Calculated properties

hydroxylated wz-ZnO(0001) (5.6 μ-OH nm⁻²), surface O atom (bonded to H and Zn, and to Zr of the adsorbate; donating an H bond to O; 0.5 Å above the adsorbate-free surface's top heavy atom) beside the adsorbed product of the step O-H* + Zr(NMe2)4 → O-Zr(NMe2)3* + HNMe2, coverage 0.92 per nm² | r2SCAN on r2SCAN+rVV10 geometries (remark: the slab has an unscreened polarization field; the product may have lower forms) | Bader atomic charge q(O) in the electronic ground state -1.37 e | Bader charge on core-ionised O, counting the hole's positive charge -0.85 e
(Zn, Si)-codoped w-GaN with Zn on 25% and Si on 25% of cation sites, stress-free, one quasi-random Ga24Zn12Si12N48 cell | DFT-LDA (remark: not checked against measurements) | thickness-extensional coupling factor squared, k_t² 1.7 %
monoclinic HfO2 (P21/c), W on Hf's site, net spin 2 μB at charge -2 and 1 μB at charge -3, in a metastable form at charge -2 | DFT (r2SCAN) (remark: one charge is never the lowest (negative U); the same atoms are lower as another defect; such values missed their lab check) | Franck–Condon energy E_FC in final charge state -2, from the ground-state geometry of initial charge state -3 1.15 eV
amorphous InGaZnO₄ (a-InGaZnO₄), Zn atom (neighbours O at 1.97, 2.05, 2.05 and 2.09 Å; H at 1.72 Å; nearest metal In at 2.91 Å; 1.72 Å from the defect) at interstitial H (charge -1; as H on metal; nearest metals Zn at 1.7 Å, In at 1.8 Å, Zn at 2.8 Å, In at 2.8 Å and Ga at 2.9 Å) | LAK ΔSCF on r2SCAN geometries (remark: not checked against measurements; a learned potential made the glass; usually not the lowest form at this charge; without the cell's charged background, about 0.2 eV higher per unit of positive charge) | Zn 2p core-level binding energy shift relative to the Zn average in the defect-free film -0.16 eV
atomic Al adsorbed on Al-terminated θ-CuAl2(001) | rev-vdW-DF2 | shortest Al-Cu distance (adsorbate Al, surface Cu) 2.69 angstrom | shortest aluminum-aluminum bond from adsorbate to surface 2.70 angstrom
transfer of PF₃ from adsorbed Mo(PF₃) to the Mo(110) surface, leaving a Mo adatom | harmonic transition-state theory on rev-vdW-DF2 (remark: this method missed its lab check on barriers; no saddle, as the path falls straight to the products) | log10 of the rate constant of the forward reaction in s⁻¹ at 200 °C 9.9 | log10 of the rate constant of the forward reaction in s⁻¹ at 300 °C 10.3 | log10 of the rate constant of the forward reaction in s⁻¹ at 400 °C 10.6 | log10(k_rev/s⁻¹) at 300 °C, per site at unit coverages 12.4
amorphous Al₂O₃ surface bearing 7.2 OH groups per nm², reaction ethanedithiol → C2H5S2* + H* (by S-H scission; ethanedithiol = 1,2-ethanedithiol), 1.11 nm² cell | ωB97M-V//r2SCAN+rVV10 (remark: r2SCAN+rVV10 missed its lab check on barriers; one patch of a glass that a learned potential made; the slab has a lower form) | activation barrier from the adsorbed state 0.80 eV | ΔE‡ relative to the separated reactants -0.17 eV
Ru_6 cluster on monolayer MoS₂, lowest heaped or upright form | r2SCAN+rVV10 (remark: its magnetic state differs between methods) | shortest Ru-Ru internuclear distance in the cluster 2.47 angstrom | d_min(S_surf) 2.19 angstrom | Bader net charge on the supported cluster (positive = electron-deficient) 0.96 e | Hirshfeld-partitioned net spin moment on the supported cluster 9.3 μ_B | energy to detach the cluster from the support with its shape held frozen (positive if bound) 6.65 eV
the reaction Ta(CH3CH(CH2)CH3)I4* + H* → TaI4* + CH3CH(CH3)CH3* on Al-terminated Al3Ta(110) | r2SCAN+rVV10//rev-vdW-DF2 (remark: this method puts whole depositions too far uphill) | ΔE_r (each adsorbed species calculated separately) -1.77 eV
α-cristobalite SiO2(101) with 4.9 single silanols per nm², after adsorbing 2.5 HF per nm², removal of one surface atom as H2O(g), 1.63 nm² cell | rev-vdW-DF2//r2SCAN+rVV10 (remark: not checked against measurements; an upper bound) | lowest removal energy found among the sites, with any ligands supplied by the surface 0.78 eV
NH₃-mediated Si–O bond hydrolysis in SiF₃–OSiH₃ (SiO₂ cluster model) in water, 3 further explicit waters, etchant at 1 mol/L, associative path | DLPNO-CCSD(T)/CBS//B3LYP-D4 plus ωB97M-V/SMD solvation (remark: this method missed its lab check; in ωB97M-V/SMD it lies below a neighboring minimum, so is no barrier from that side) | Gibbs free energy of TS2 (2 H transfers) relative to the separated reactants at 25 °C 20.6 kJ/mol | G(TS5, Si–O cleavage) − G(separated reactants) at 25 °C 18.6 kJ/mol
bare Ru(0001) surface, (cyclopentadienyl)tris(dimethylamido)hafnium adsorbed on a full inhibitor layer of aniline (bound by aniline → C6H6N* + ½ H2; 1.9 per nm²), 1.57 nm² cell | transition-state theory on rev-vdW-DF2//r2SCAN+rVV10 (remark: not checked against measurements; with estimated vibrations) | Arrhenius activation energy for molecular desorption (250 °C) 0.83 eV | log10 of the molecular desorption rate constant in s⁻¹ at 150 °C 9.2 | log10 of the molecular desorption rate constant in s⁻¹ at 250 °C 11.1 | log10 of the molecular desorption rate constant in s⁻¹ at 350 °C 12.4